Calculated properties

* Nb2GaC MAX phase (P63/mmc), -1.5% biaxial strain in the (0001) plane: HSE06 theoretical VBM–CBM gap 0.0 eV